| formula | space group | functional | remark | energy relative to the composition-weighted average of NbF4 and TaF4 in their I4/mmm forms [meV/atom] |
|---|---|---|---|---|
| ordered Ta0.5Nb0.5F4 | Cmmm | rSCAN | doubtful: it includes the strain energy of another functional's geometry | -20.81 |